Calculated properties

At the PBE level, ordered W₀.₇₅Mo₀.₂₅O₃ (#99) (under biaxial strain of -0.8% in the (001) plane) shows a mean in-plane stress (negative in compression) of -3.180 GPa.
According to PBE, ordered ZnZr₀.₅Ti₀.₅O₃ (#12) ((001) biaxial strain, ε∥ = +2%, ε⊥ = 0) has a mean in-plane stress (negative in compression) of 6.145 GPa.
At the r2SCAN level, bixbyite In2O3 (Ia-3) (-3% biaxial strain in the (001) plane) shows a mean in-plane stress (negative in compression) of -8.110 GPa.
According to MACE-MPA-0 (machine-learned potential), Bi₂RuFeO₆ (#146) (under biaxial strain of +2% in the (0001) plane) has a mean in-plane stress (negative in compression) of 2.309 GPa.
At the Stillinger-Weber (force field) level, Hg₂ZnTe₃ (#5) ((001) biaxial strain, ε∥ = +2%, ε⊥ = 0) (remark: doubtful: it relaxed to a cell whose proportions differ from the given one's by over 8%) shows a mean in-plane stress (negative in compression) of 0.640 GPa.
At the PBEsol level, pyrochlore Cd₂Ta₂O₇ (under biaxial strain of -1.5% in the (001) plane) shows a mean in-plane stress (negative in compression) of -4.585 GPa.
According to PBEsol, ordered Ge₁.₅Si₁.₅N₄ (#146) (under biaxial strain of +2% in the (10-10) plane) has a mean in-plane stress (negative in compression) of 8.670 GPa.
According to RPBE, RuCuAl (#216) (under biaxial strain of +3% in the (111) plane) (remark: doubtful) has a mean in-plane stress (negative in compression) of 2.049 GPa.
According to LDA, Ag2SiTeO6 (R3) (+2.4% biaxial strain in the (0001) plane) has a mean in-plane stress (negative in compression) of 6.571 GPa.
At the PBE level, Sn₂GeSeTe₂ (#164) (under biaxial strain of +0.8% in the (0001) plane) shows a mean in-plane stress (negative in compression) of 0.401 GPa.
At the revTPSS level, ordered Si₀.₅Sn₀.₅ (#8) (under biaxial strain of +2% in the (001) plane) shows a mean in-plane stress (negative in compression) of 1.093 GPa.
At the AM05 level, TaSbO₅ (#10) ((001) biaxial strain, ε∥ = +2.4%, ε⊥ = 0) shows a mean in-plane stress (negative in compression) of 9.519 GPa.
According to PBEsol, Te11Se (C2) (-2% biaxial strain in the (001) plane) has a mean in-plane stress (negative in compression) of -1.032 GPa.
According to PBEsol, SnWO₅ (#6) (under biaxial strain of -1.5% in the (001) plane) has a mean in-plane stress (negative in compression) of -4.617 GPa.
According to PBE, HfNbO₄ (#59) (under biaxial strain of +1.5% in the (001) plane) has a mean in-plane stress (negative in compression) of 7.885 GPa.
At the PBE level, Ga₂AlSb₃ (#44) ((001) biaxial strain, ε∥ = +3.6%, ε⊥ = 0) shows a mean in-plane stress (negative in compression) of 3.172 GPa.